Pb2Al2La (space group P-3m1, #164)
functional: WC
remark: doubtful
N(E) within ~0.2 eV of EF: 0.503 states/eV per atom

Cr3GeP (space group P-421m)
functional: PBEsol
N(E) within ~0.2 eV of EF: 0.611 states/eV per atom
spin polarization near the Fermi level: 38.17 %
largest on-site spin moment: 1.697 Bohr magnetons

Co3Fe5 (space group Cmmm, #65), (001) in-plane biaxial strain of -0.75%
functional: PBE
N(E) within ~0.2 eV of EF: 0.737 states/eV per atom
spin polarization near the Fermi level: -46.12 %
largest on-site spin moment: 2.602 Bohr magnetons
ΔE vs. the undeformed cell: 1.611 meV atom⁻¹
half-trace of the in-plane stress tensor (compression negative): -2.778 GPa

InTaSe4 (space group P2/m)
functional: SCAN
N(E) within ~0.2 eV of EF: 0.166 states/eV per atom

Ti2NbTa2C5 (space group R3m), -1% uniaxial strain along [0001]
functional: PBEsol
N(E) within ~0.2 eV of EF: 0.320 states/eV per atom
ΔE vs. the undeformed cell: 1.593 meV atom⁻¹
applied uniaxial stress (σ > 0 for tension): -4.709 GPa

Ga2AsSb (space group R3m, #160), lattice fixed to that of In2AsSb
functional: LDA
remark: doubtful
N(E) within ~0.2 eV of EF: 0.066 states/eV per atom

ZnSiN2 (zinc silicon nitride) (space group P-6m2, #187), at 1.5 GPa
functional: LDA
N(E) within ~0.2 eV of EF: 0.263 states/eV per atom
Fermi velocity averaged over the Fermi surface: 5.499 10⁵ m/s

CdLi (space group Pm-3m, #221), at 1 GPa
functional: PBE
N(E) within ~0.2 eV of EF: 0.328 states/eV per atom
Fermi velocity averaged over the Fermi surface: 11.28 10⁵ m/s
GH: 19.06 GPa
modulus of elasticity (Hill average): 48.36 GPa
stiffness matrix element C11: 44.65 GPa
stiffness matrix element C12: 30.03 GPa

BiAlCa4 (space group P4mm, #99)
functional: r2SCAN
N(E) within ~0.2 eV of EF: 0.668 states/eV per atom

Sn2Pt (space group I4/mmm, #139), lattice fixed to that of PtBi2
functional: rSCAN
N(E) within ~0.2 eV of EF: 0.498 states/eV per atom
Fermi velocity averaged over the Fermi surface: 8.260 10⁵ m/s

WPtSe2Te2 (space group P2/m)
functional: r2SCAN+rVV10
N(E) within ~0.2 eV of EF: 0.558 states/eV per atom

Sb (space group P63/mmc)
functional: PBE+D3(BJ)
N(E) within ~0.2 eV of EF: 0.662 states/eV per atom
Fermi velocity averaged over the Fermi surface: 11.30 10⁵ m/s
total-energy difference E − E_Pm-3m: 172.1 meV atom⁻¹

SnAlCu6 (space group Pmm2, #25)
functional: optB88-vdW
N(E) within ~0.2 eV of EF: 0.294 states/eV per atom

Al4Co3 (space group C2/m, #12)
functional: PBEsol
N(E) within ~0.2 eV of EF: 0.891 states/eV per atom

AlMoTiC (space group P-3m1, #164), under biaxial strain of +3% in the (0001) plane, other dimensions fixed
functional: PBEsol
N(E) within ~0.2 eV of EF: 0.301 states/eV per atom
ΔE vs. the undeformed cell: 28.26 meV atom⁻¹
half-trace of the in-plane stress tensor (compression negative): 10.84 GPa

AlInTi4C2 (space group P-6m2, #187), (0001) in-plane biaxial strain of -3%
functional: PBEsol
N(E) within ~0.2 eV of EF: 0.363 states/eV per atom
ΔE vs. the undeformed cell: 30.09 meV atom⁻¹
half-trace of the in-plane stress tensor (compression negative): -11.78 GPa

Pt2LiGe (space group Fm-3m, #225)
functional: LDA (VWN)
N(E) within ~0.2 eV of EF: 0.559 states/eV per atom
Fermi velocity averaged over the Fermi surface: 5.598 10⁵ m/s

Co3Ir (space group Cmc21, #36)
functional: PW91
N(E) within ~0.2 eV of EF: 1.149 states/eV per atom
spin polarization near the Fermi level: -17.22 %
largest on-site spin moment: 1.763 Bohr magnetons

MnZrSi2 (space group Pmn21, #31)
functional: LDA
N(E) within ~0.2 eV of EF: 0.478 states/eV per atom
spin polarization near the Fermi level: 43.58 %
largest on-site spin moment: 0.991 Bohr magnetons

TlZnGd (space group P63/mmc, #194)
functional: PBEsol
remark: doubtful
N(E) within ~0.2 eV of EF: 0.558 states/eV per atom
spin polarization near the Fermi level: -31.17 %

PdPtGe (space group I-4m2, #119)
functional: LDA
N(E) within ~0.2 eV of EF: 0.276 states/eV per atom
Fermi velocity averaged over the Fermi surface: 9.755 10⁵ m/s

AlCuRuW (space group Pmmm, #47)
functional: PBEsol
N(E) within ~0.2 eV of EF: 0.479 states/eV per atom
Fermi velocity averaged over the Fermi surface: 5.055 10⁵ m/s

WReO6, sheet
functional: r2SCAN+rVV10
remark: doubtful
N(E) within ~0.2 eV of EF: 0.194 states/eV per atom

B2 AlPd (space group Pm-3m), +1.6% uniaxial strain along [110], other dimensions held
functional: PBE
N(E) within ~0.2 eV of EF: 0.329 states/eV per atom
ΔE vs. the undeformed cell: 2.539 meV atom⁻¹
applied uniaxial stress (σ > 0 for tension): 3.497 GPa

AuPd4In3 (space group P-6m2), at 5 GPa
functional: r2SCAN
N(E) within ~0.2 eV of EF: 0.573 states/eV per atom

AuNi (space group R-3m, #166)
functional: PBEsol
N(E) within ~0.2 eV of EF: 1.238 states/eV per atom
Fermi velocity averaged over the Fermi surface: 2.895 10⁵ m/s
spin polarization near the Fermi level: -61.38 %
largest on-site spin moment: 0.356 Bohr magnetons

Hg2BiCl (space group R3m)
functional: PW91
N(E) within ~0.2 eV of EF: 0.202 states/eV per atom

3R-tantalum(IV) sulfide, at 0.5 GPa
functional: r2SCAN+D3(BJ)
N(E) within ~0.2 eV of EF: 0.741 states/eV per atom
Fermi velocity averaged over the Fermi surface: 2.720 10⁵ m/s

IrSrBaO4 (space group I4mm, #107), under biaxial strain of +2.4% in the (001) plane, other dimensions fixed
functional: LDA
N(E) within ~0.2 eV of EF: 0.582 states/eV per atom

4H-elemental silver (space group P63/mmc, #194)
functional: rev-vdW-DF2
N(E) within ~0.2 eV of EF: 0.276 states/eV per atom
Fermi velocity averaged over the Fermi surface: 13.75 10⁵ m/s
energy relative to bcc: -26.55 meV atom⁻¹

YCa (space group Pm-3m, #221), -3% [110] uniaxial strain
functional: r2SCAN
N(E) within ~0.2 eV of EF: 1.634 states/eV per atom
Fermi velocity averaged over the Fermi surface: 2.329 10⁵ m/s
ΔE vs. the undeformed cell: 2.544 meV atom⁻¹
applied uniaxial stress (σ > 0 for tension): -0.831 GPa

Ge2SbGaTe5 (space group P3m1, #156), (0001) in-plane biaxial strain of -4.5%
functional: PBE
remark: doubtful
N(E) within ~0.2 eV of EF: 0.384 states/eV per atom